First-principles data

According to PET-OMAD-S (machine-learned potential), a neutral Zn interstitial in LaZnHfAs3 (space group P21/m) (24-atom cell, from the pure elements) has an E_f of 0.40 eV. At the hybrid DFT (HSE06) level, a neutral Ga vacancy defect (next to 4 N) in Ga₂InN₂As (space group Imm2) (30 atoms per supercell) shows a N(E) within ~0.4 eV of EF of 0.104 states/eV per atom. At the PET-OMat-S (machine-learned potential) level, Al₂InNAs₂ (space group P1) shows a V/N of 19.8 Å3/atom. At the hybrid DFT (HSE06) level, a (001)-oriented Ga₄Cu₄Ca₃ surface (space group I4̄3m) (11.1 Å thin film) (remark: doubtful: it includes the strain energy of another functional's geometry) shows a surface energy γ of 1.23 J/m^2. According to AM05, a Ba atom occupying a Cs lattice site in ThCs₂Cl₆ (space group Fm3̄m) (substituted fraction x = 1/8) has a M_tot per cell of 0.996 μ_B and a maximum local spin moment of 0.193 μ_B. At the r2SCAN+SOC level, a (010)-oriented Ti₅Ge surface (space group Cmmm) (6.4 Å thin film) shows a workfunction of 4.52 eV. According to DD-RSH-CAM, Al₆BP₇ (space group R3m) has a calculated maximum gap around the Fermi energy of 1.998 eV and a calculated highest occupied to lowest unoccupied eigenvalue gap of 1.998 eV. At the hybrid DFT (HSE06) level, the (001) surface plane of weissbergite (TlSbS₂) (space group P1̄) (11.2 Å thin film) shows an IP of 5.57 eV. At the MVS level, a (101) surface slab of Au₂SiTe₄ (with a thickness of about 10 Å, orientation given in the ordered crystal's own axes) shows a workfunction of 5.18 eV. According to vdW-DF2, neutral Mo on the W site (next to 5 S and 1 Te) in MoWS₃Te (space group Pm) (24-atom supercell, elemental reference states) (remark: doubtful: it includes the strain energy of another functional's geometry) has an E_f of -0.33 eV. According to DFT (PBEsol), BiCuO₂ (space group C2/m) has a V/N of 16.8 Å3/atom. According to r2SCAN+D4, In₂Sb₄Te₉ (space group Cm) (remark: doubtful: it includes the strain energy of another functional's geometry) has a ΔHf of -0.22 eV/atom. According to hybrid DFT (HSE06), MgO has a calculated maximum gap around the Fermi energy of 6.561 eV and a calculated highest occupied to lowest unoccupied eigenvalue gap of 6.561 eV. In the lab, it shows a band gap of 7.7 eV (direct, optical). According to DFT (PBEsol), a Ru atom occupying a Co lattice site in full-Heusler AlFeCo₂ (6.25% Ru doping) has a N(E) within ~0.4 eV of EF of 0.466 states/eV per atom, an electron spin polarization in an energy window around EF of -5.02 %, a M_tot per cell of 38.52 μ_B and a maximum local spin moment of 2.757 μ_B. At the vdW-DF-cx level, neutral Sc on the Zr site in ZrScSi (space group P4/nmm) (24 atoms per supercell) shows a N(E) within ~0.4 eV of EF of 0.806 states/eV per atom. According to PET-OMat-S+D3(BJ) (machine-learned potential), an Al atom occupying a Ge lattice site in Cu₂K₂GeS₄ (space group P2/c) (substituted fraction x = 1/4) has a ΔE_sub of -1.78 eV.